Simulation summary

MACE-MPA-0 (machine-learned potential) run on ZrCoAs [F-43m] finished: lowest Γ-point phonon frequency excluding acoustic modes (imaginary reported as negative) = 212.8 1/cm
DFT-PBE run on Hf6ZrN7 [C2/m], (001) in-plane biaxial strain of +1.6% finished: volume per atom = 12.0 A^3/atom